Calculated properties

Within r²SCAN, missing O atom with F added, near the boundary of amorphous Al2O3 on amorphous SiO2 (z = 0.6 Å into amorphous Al2O3, with z = 0 at interface 1) (remark: one site in one model; not checked against measurements) is found to have a binding energy (positive if bound) relative to a free F atom (charge 0 before and after) of 4.27 eV.
Within HSE06 on r2SCAN geometries, a Ga atom (bonded to 4 O at 1.82 to 1.87 Å) in amorphous oxide with a metal composition of In:Ga:Zn = 4:2:3 (quenched, defect-free, sample ID 5) (remark: such values missed their lab check; a learned potential made the glass) is found to have a quadrupole coupling C_Q of ⁷¹Ga of 13.5 MHz.
Within optB88-vdW on rev-vdW-DF2 geometries, an ordered monolayer of the phosphonic acid C8H19O3P (R-PO(OH)2 → RPO3H* + ½ H2, R = octyl) on bare TiN(100) (3.2 molecules per nm², 2 per cell) (remark: this kind of calculation missed its lab check; such changes were mostly too negative; noisy by about 0.05 eV) is found to have a change in work function on coating of 0.36 eV.
Within rev-vdW-DF2, adsorbed Rh(CH2CHCH2) on the Si-terminated (011) surface of MnP-type RhSi (axis convention b < a < c) is found to have a shortest bond from adsorbate Rh to surface Si of 2.24 Å, a shortest bond from adsorbate Rh to surface Rh of 2.78 Å, a longest Rh-C bond length within the adsorbate of 2.18 Å, a C-H bond length within the adsorbate of 1.09 Å and a C-C bond length within the adsorbate of 1.42 Å.
Within HSE06, (CH3)_N in free-standing monolayer h-BN (remark: the carrier is lower when delocalised; one charge is never the lowest in HSE06 (negative U); the conduction band edge is a weakly bound state; such values missed their lab check) is found to have a transition level below conduction band (+2/+1) of 6.33 eV and a transition level below conduction band (-1/-2) of 0.50 eV.
A surface Al atom (bonded to 2 O and F, and to Cl of the adsorbate; 1.6 Å below the adsorbate-free surface's top heavy atom) beside reacted BCl3 (split into BCl2 (on O) and Cl (on Al)) on amorphous Al2O3 with 7.2 F per nm² (coverage 0.90 per nm²) was studied in PBEsol ΔSCF on r2SCAN+rVV10 geometries (remark: its lab check passed, but had no case like this; one small patch, and a learned potential made the glass; the surface is metastable, as it has a lower form; its calibration, in a metal, may not carry over; other products may be lower), where its core-level Al 2p3/2 binding energy (from the vacuum level of the adsorbate-free surface, calibrated to one measured line) equals 81.11 eV.
Within PBEsol on HSE06 geometries, the point defect Cl_N in wurtzite AlN in P6_3mc (charge +1, spin 1/2, about Cs symmetry, nucleus: Al with 4 N at 1.90 to 1.93 Å and 1 Al at 2.59 Å, 2.59 Å from the atom with the most spin, mean of 2 alike) (remark: the isotropic part lacks core polarization) is found to have an isotropic ²⁷Al hyperfine coupling a of 15.0 MHz and an axial ²⁷Al hyperfine coupling b (A∥ = a + 2b) of 7.71 MHz.
Within r²SCAN, interstitial N at the metastable form of the Σ5 (310)[001] symmetric tilt grain boundary in θ-CuAl2 (most favorable segregation site, 1 solute per 0.91 nm²) (remark: a lower structure may exist) is found to have a shortest N-Al distance from the solute of 1.88 Å and a Voronoi volume of the N solute of 11.4 Å³.
Cleavage through a sheet of Ni on Fe sites in the (110) plane of Fe in Im-3m (4.55 Ni per nm² or 1 per 4 primitive cells of the plane, neutral cell, cut between atomic planes 1.97 Å apart) was studied in RPBE on rescaled PBEsol geometries (remark: not checked against measurements), where its relaxed work of separation (both faces together) equals 4.16 J/m².
Within r2SCAN + Landauer transport, the Si-decorated Σ3(111)/[1-10] coherent twin GB in fcc-Cu (solute in place of Cu, solute density per area 6.02 nm⁻²) (remark: this method missed its lab check on pure metals' clean boundaries; the solute hardly binds there; the solute's site lies off the boundary plane; may not be converged) is found to have a specific resistance added to the clean boundary's of 0.189 fΩ m², a specific resistance of 0.214 fΩ m², a mean electron reflection probability of 19.2 % and a Landauer conductance per area of 0.9009 ×10¹⁵ S/m².
Within r2SCAN+rVV10, the reaction Mo(CO)6 → Mo(CO)5* + CO* at a full inhibitor layer of hexanethiol (bound by HexSH → C6H13* + S* + ½ H2; 2.6 per nm²) on Mo (110), bare (in-plane cell area 1.54 nm²) (remark: not checked against measurements; other bonds change too; the inhibitors move aside, over an unknown barrier; the top may be a constrained point on the way into the layer) is found to have a transition-state energy (relative to the separated reactants) of 0.01 eV and a shift of the transition-state energy by the inhibitor (inhibited less uninhibited surface, each at its best site) of 5.33 eV.
Al(Me-amd)Cl2 adsorbed on Al/Ir-terminated IrAl(110) (Me-amd: N,N'-dimethylacetamidinate) was studied in r2SCAN+rVV10//rev-vdW-DF2 (remark: the same calculation in rev-vdW-DF2 missed its lab check on binding energies), where its harmonic free energy of adsorption at 10 Pa (200 °C) equals -0.67 eV, its harmonic free energy of adsorption at 10 Pa (300 °C) equals -0.33 eV and its harmonic free energy of adsorption at 10 Pa (400 °C) equals 0.01 eV.
Within r²SCAN, P42/nmc tetragonal ZrO2, Sc on 12.5% of cation sites, compensating O vacancies on 3.12% of O sites (fully relaxed Zr28Sc4O62 supercell, one special quasi-random structure) (remark: the same calculation in r2SCAN+rVV10 missed its lab check) is found to have a mean static permittivity (at fixed strain) of 41.6, a lowest principal static permittivity (at fixed strain) of 21.3, a middle principal static permittivity (at fixed strain) of 44.9 and a highest principal static permittivity (at fixed strain) of 58.7.
Within r2SCAN ΔSCF on r2SCAN+rVV10 geometries, a Ru atom (in C7H9Ru; bonded to 5 C, and to 3 O and Hf of the surface) of the adsorbed product of the step O-H* + Ru(EtCp)(dmpd) → O-Ru(EtCp)* + Hdmpd (dmpd = 2,4-dimethylpentadienyl) on hydroxyl-covered monoclinic HfO2(-111) with OH densities of 2.3 nm⁻² (terminal) and 2.3 nm⁻² (bridging) (0.76 nm⁻² coverage) (remark: its lab check passed, but had no case like this; its calibration, in a metal, may not carry over; the product may have lower forms; less sure for a transition metal in a compound) is found to have a core-level Ru 3d5/2 binding energy (from the vacuum level of the adsorbate-free surface, calibrated to one measured line) of 285.83 eV.
Within r2SCAN+rVV10, the band of the twist of CH2 bonded to two C (one mode per cell) at the reacting site after the step O-H* + Si(nPr)Cl3 → O-Si(nPr)Cl2* + HCl on amorphous SiO2 with 4.1 OH/nm² (1.5 nm² per periodic cell) (remark: one small patch, and a learned potential made the glass; the product may have lower forms) is found to have a share of the named motion in the band of 70 %.
polar orthorhombic Hf0.5Zr0.5O2 with Ti substituting for 6.25% of the cations ((001) thin film under +2% biaxial strain, one quasirandom Hf15Zr15Ti2O64 supercell) was studied in PBEsol (remark: not checked against measurements), where its mean static permittivity (at fixed strain) equals 29.1, its static permittivity normal to the film (at fixed strain) equals 29.7, its mean optical permittivity equals 5.43, its static permittivity along the long axis a (at fixed strain) equals 23.9, its static permittivity along b (at fixed strain) equals 33.8 and its static permittivity along the polar axis c (at fixed strain) equals 29.7.